Q: What does r2SCAN+D3(BJ) give for Ge6As4SbP (space group Cm)?
A: The E_mix (ref. Ge3As2P and Ge3As2Sb, both C2/m) is 5.082 meV per atom.